## tungsten oxide W₂O₃ in R-3c, No. 167
r2SCAN results
volume: 11 Å3/atom

## GaGeSe in R-3m
LDA results
volume: 23 Å3/atom